Calculated properties

formula	system	theory	IP [eV]
Rb2LiCrI6	(10-10) film, around 14 Å in thickness, indices relative to the ordered structure's axes, outermost I exchanged for Cl	r2SCAN	5.38